{"compound": "Sn2S3Se", "space_group": "Cm", "system": "Cm ordered phase", "method": "HSEsol", "calculated band gap [eV]": 1.67}